When a Ga atom (bonded to 4 O; 3.80 Å from the defect) at an O vacancy (charge 0; the missing O was bonded to 3 Ga; nearest metals Ga at 1.4 Å, Ga at 1.8 Å, Ga at 2.2 Å, Ga at 3.4 Å and Ga at 3.4 Å) in amorphous In-Ga oxide (In:Ga = 1:5) is calculated with DFT (r2SCAN) (remark: not checked against measurements; a learned potential made the glass; with the core hole its sign may differ), the initial-state Ga 1s binding-energy shift (relative to its element's mean in the defect-free film) is 0.01 eV and the initial-state Ga 1s binding-energy shift (relative to the same atom without the defect) is -0.06 eV.
When a Ga atom (bonded to 5 O; to 4 O without the defect; 2.67 Å from the defect) at an O vacancy (charge +2; the missing O was bonded to 1 In, 2 Ga and 1 Zn; nearest metals In at 2.3 Å, Zn at 2.4 Å, Ga at 2.6 Å, Ga at 2.7 Å and Ga at 3.1 Å) in non-crystalline In–Ga–Zn oxide with [In]:[Ga]:[Zn] = 3:2:1 is calculated with DFT (r2SCAN) (remark: not checked against measurements; a learned potential made the glass; without the cell's charged background, about 0.2 eV higher per unit of positive charge; with the core hole its sign may differ), the initial-state Ga 1s binding-energy shift (relative to its element's mean in the defect-free film) is 0.41 eV and the initial-state Ga 1s binding-energy shift (relative to the same atom without the defect) is -0.10 eV.
We ran DFT (r2SCAN) on a Ga atom (bonded to 5 O; 2.61 Å from the defect) at interstitial H (charge -1; as H on metal; nearest metals Ga at 1.5 Å, Ga at 2.6 Å, Ga at 2.6 Å, In at 2.9 Å and Zn at 3.2 Å) in non-crystalline In–Ga–Zn oxide with [In]:[Ga]:[Zn] = 1:4:1 (remark: not checked against measurements; a learned potential made the glass; usually not the lowest form at this charge; includes a lasting rearrangement of the glass; without the cell's charged background, about 0.2 eV higher per unit of positive charge; with the core hole its sign may differ) and found that its initial-state Ga 1s binding-energy shift (relative to its element's mean in the defect-free film) is -0.44 eV and its initial-state Ga 1s binding-energy shift (relative to the same atom without the defect) is 0.08 eV.
We ran DFT (r2SCAN) on a Ga atom (bonded to 4 O; 3.65 Å from the defect) at interstitial H (charge +1; as a hydroxyl; nearest metals Ga at 2.3 Å, Zn at 2.3 Å, Ga at 2.7 Å, Ga at 3.0 Å and Ga at 3.6 Å) in amorphous gallium zinc oxide with an atomic Ga:Zn ratio of 5:1 (remark: not checked against measurements; a learned potential made the glass; without the cell's charged background, about 0.2 eV higher per unit of positive charge; with the core hole its sign may differ) and found that its initial-state Ga 1s binding-energy shift (relative to its element's mean in the defect-free film) is 0.24 eV and its initial-state Ga 1s binding-energy shift (relative to the same atom without the defect) is -0.01 eV.
We ran DFT (r2SCAN) on a Ga atom (bonded to 5 O; 3.08 Å from the defect) at interstitial H (charge -1; as H on metal; nearest metals Ga at 1.6 Å, Ga at 2.3 Å, Ga at 3.0 Å, Ga at 3.1 Å and Ga at 3.2 Å) in am-Ga₂O₃ (remark: not checked against measurements; a learned potential made the glass; usually not the lowest form at this charge; without the cell's charged background, about 0.2 eV higher per unit of positive charge; with the core hole its sign may differ) and found that its initial-state Ga 1s binding-energy shift (relative to its element's mean in the defect-free film) is -0.24 eV and its initial-state Ga 1s binding-energy shift (relative to the same atom without the defect) is 0.05 eV.
When a Ga atom (bonded to 4 O; 3.32 Å from the defect) at an O vacancy (charge +2; the missing O was bonded to 1 In, 2 Ga and 1 Zn; nearest metals Zn at 2.2 Å, Ga at 2.3 Å, Ga at 2.3 Å, In at 2.5 Å and Ga at 3.3 Å) in non-crystalline In–Ga–Zn oxide with [In]:[Ga]:[Zn] = 2:3:1 is calculated with DFT (r2SCAN) (remark: not checked against measurements; a learned potential made the glass; includes a lasting rearrangement of the glass; without the cell's charged background, about 0.2 eV higher per unit of positive charge; with the core hole its sign may differ), the initial-state Ga 1s binding-energy shift (relative to its element's mean in the defect-free film) is 0.26 eV and the initial-state Ga 1s binding-energy shift (relative to the same atom without the defect) is 0.12 eV.
We ran DFT (r2SCAN) on a Ga atom (bonded to 4 O; 2.89 Å from the defect) at interstitial H (charge -1; as H on metal; nearest metals Ga at 1.6 Å, Ga at 2.0 Å, Ga at 2.9 Å, Ga at 3.0 Å and In at 3.1 Å) in amorphous indium gallium oxide with an atomic In:Ga ratio of 1:2 (remark: not checked against measurements; a learned potential made the glass; usually not the lowest form at this charge; without the cell's charged background, about 0.2 eV higher per unit of positive charge; with the core hole its sign may differ) and found that its initial-state Ga 1s binding-energy shift (relative to its element's mean in the defect-free film) is -0.08 eV and its initial-state Ga 1s binding-energy shift (relative to the same atom without the defect) is -0.14 eV.
We ran DFT (r2SCAN) on a Ga atom (bonded to 4 O; 3.49 Å from the defect) at an O vacancy holding one H (charge -1; as H on metal; the missing O was bonded to 2 Ga and 2 Zn; nearest metals Ga at 1.8 Å, Zn at 2.1 Å, Zn at 2.1 Å, Ga at 2.4 Å and Ga at 3.3 Å) in amorphous Ga-Zn oxide (Ga:Zn = 2:1) (remark: not checked against measurements; a learned potential made the glass; metals trap two of the electrons; includes a lasting rearrangement of the glass; without the cell's charged background, about 0.2 eV higher per unit of positive charge; with the core hole its sign may differ) and found that its initial-state Ga 1s binding-energy shift (relative to its element's mean in the defect-free film) is -0.11 eV and its initial-state Ga 1s binding-energy shift (relative to the same atom without the defect) is -0.15 eV.
When a Ga atom (bonded to 5 O; to 4 O without the defect; 2.59 Å from the defect) at interstitial H (charge -1; as a hydroxyl; nearest metals Zn at 2.4 Å, Zn at 2.4 Å, Zn at 2.4 Å, Ga at 2.6 Å and In at 2.7 Å) in non-crystalline In–Ga–Zn oxide with [In]:[Ga]:[Zn] = 5:1:6 is calculated with DFT (r2SCAN) (remark: not checked against measurements; a learned potential made the glass; it may ionize in a larger cell; metals trap two of the electrons, and in HSE06 such forms are almost never as stable as charge +1; includes a lasting rearrangement of the glass; without the cell's charged background, about 0.2 eV higher per unit of positive charge; with the core hole its sign may differ), the initial-state Ga 1s binding-energy shift (relative to its element's mean in the defect-free film) is 0.04 eV and the initial-state Ga 1s binding-energy shift (relative to the same atom without the defect) is 0.22 eV.
We ran DFT (r2SCAN) on a Ga atom (bonded to 4 O; 3.90 Å from the defect) at an O vacancy holding two H (charge +2; as one H on metal and a hydroxyl; the missing O was bonded to 1 In, 1 Ga and 2 Zn; nearest metals Ga at 1.9 Å, Zn at 2.0 Å, In at 2.6 Å, Ga at 3.3 Å and Zn at 3.5 Å) in non-crystalline In–Ga–Zn oxide with [In]:[Ga]:[Zn] = 1:1:4 (remark: not checked against measurements; a learned potential made the glass; the structure isn't a minimum in HSE06; without the cell's charged background, about 0.2 eV higher per unit of positive charge; with the core hole its sign may differ) and found that its initial-state Ga 1s binding-energy shift (relative to its element's mean in the defect-free film) is -0.04 eV and its initial-state Ga 1s binding-energy shift (relative to the same atom without the defect) is 0.09 eV.
When a Ga atom (with a share of the trapped electrons; neighbours O at 1.86, 1.90 and 1.98 Å; nearest metal Zn at 2.44 Å; 3.14 Å from the defect) at an O vacancy holding one H (charge -1; as H on metal; the missing O was bonded to 2 Ga and 1 Zn; nearest metals Zn at 1.7 Å, Ga at 1.9 Å, Zn at 2.5 Å, Zn at 3.0 Å and Ga at 3.1 Å) in amorphous gallium zinc oxide with an atomic Ga:Zn ratio of 1:1 is calculated with DFT (r2SCAN) (remark: not checked against measurements; a learned potential made the glass; metals trap two of the electrons; includes a lasting rearrangement of the glass; without the cell's charged background, about 0.2 eV higher per unit of positive charge; with the core hole its sign may differ), the initial-state Ga 1s binding-energy shift (relative to its element's mean in the defect-free film) is -0.26 eV and the initial-state Ga 1s binding-energy shift (relative to the same atom without the defect) is -0.08 eV.
When a Ga atom (bonded to 4 O; 3.99 Å from the defect) at an O vacancy holding two H (charge +2; as one H on metal and a hydroxyl; the missing O was bonded to 2 Ga and 1 Zn; nearest metals Ga at 1.9 Å, Ga at 1.9 Å, Ga at 2.9 Å, Zn at 3.0 Å and Zn at 3.3 Å) in amorphous gallium zinc oxide with an atomic Ga:Zn ratio of 1:2 is calculated with DFT (r2SCAN) (remark: not checked against measurements; a learned potential made the glass; without the cell's charged background, about 0.2 eV higher per unit of positive charge; with the core hole its sign may differ), the initial-state Ga 1s binding-energy shift (relative to its element's mean in the defect-free film) is 0.01 eV and the initial-state Ga 1s binding-energy shift (relative to the same atom without the defect) is 0.23 eV.
When a Ga atom (with a share of the trapped electrons; neighbours O at 1.88, 1.91 and 2.06 Å; nearest metal In at 2.65 Å; 1.59 Å from the defect) at an O vacancy with one H 2.9 Å away (charge -1; as H on metal; the missing O was bonded to 2 In, 1 Ga and 1 Zn; the metals nearest to the vacant site are Ga at 1.6 Å, In at 1.9 Å, Zn at 2.3 Å, In at 2.3 Å and Zn at 3.0 Å) in amorphous In-Ga-Zn oxide (In:Ga:Zn = 2:1:1) is calculated with DFT (r2SCAN) (remark: not checked against measurements; a learned potential made the glass; it may ionize in a larger cell; metals trap two of the electrons, and in HSE06 such forms are almost never as stable as charge +1; without the cell's charged background, about 0.2 eV higher per unit of positive charge; with the core hole its sign may differ), the initial-state Ga 1s binding-energy shift (relative to its element's mean in the defect-free film) is 0.20 eV and the initial-state Ga 1s binding-energy shift (relative to the same atom without the defect) is -0.13 eV.
When a Ga atom (bonded to 5 O; 2.29 Å from the defect) at an O vacancy (charge 0; the missing O was bonded to 2 In and 2 Ga; nearest metals In at 1.8 Å, Ga at 1.8 Å, In at 2.1 Å, Ga at 2.3 Å and Ga at 3.7 Å) in amorphous indium gallium oxide with an atomic In:Ga ratio of 2:1 is calculated with DFT (r2SCAN) (remark: not checked against measurements; a learned potential made the glass; with the core hole its sign may differ), the initial-state Ga 1s binding-energy shift (relative to its element's mean in the defect-free film) is 0.27 eV and the initial-state Ga 1s binding-energy shift (relative to the same atom without the defect) is 0.10 eV.
We ran DFT (r2SCAN) on a Ga atom (bonded to 4 O; 2.85 Å from the defect) at an O vacancy holding one H (charge +1; as H on metal; the missing O was bonded to 1 Ga and 2 Zn; nearest metals Zn at 1.8 Å, Ga at 1.8 Å, Ga at 2.8 Å, Zn at 2.9 Å and Zn at 3.4 Å) in amorphous In-Ga-Zn oxide (In:Ga:Zn = 1:3:6) (remark: not checked against measurements; a learned potential made the glass; without the cell's charged background, about 0.2 eV higher per unit of positive charge; with the core hole its sign may differ) and found that its initial-state Ga 1s binding-energy shift (relative to its element's mean in the defect-free film) is -0.22 eV and its initial-state Ga 1s binding-energy shift (relative to the same atom without the defect) is 0.12 eV.
We ran DFT (r2SCAN) on a Ga atom (neighbours O at 1.84, 1.86 and 1.87 Å; H at 1.60 Å; nearest metal Zn at 3.01 Å; 1.6 Å from the defect) at an O vacancy holding one H (charge +1; as H on metal; the missing O was bonded to 2 Ga and 1 Zn; nearest metals Ga at 1.7 Å, Zn at 2.2 Å, Ga at 2.9 Å, Ga at 3.0 Å and Zn at 3.3 Å) in non-crystalline In–Ga–Zn oxide with [In]:[Ga]:[Zn] = 1:2:1 (remark: not checked against measurements; a learned potential made the glass; includes a lasting rearrangement of the glass; without the cell's charged background, about 0.2 eV higher per unit of positive charge; with the core hole its sign may differ) and found that its initial-state Ga 1s binding-energy shift (relative to its element's mean in the defect-free film) is 0.20 eV and its initial-state Ga 1s binding-energy shift (relative to the same atom without the defect) is 0.30 eV.